First-principles data

Crystal; Symmetry; Functional; μ_Fe [Bohr magnetons]
Sc6FeP2; No. 26; r²SCAN; -2.12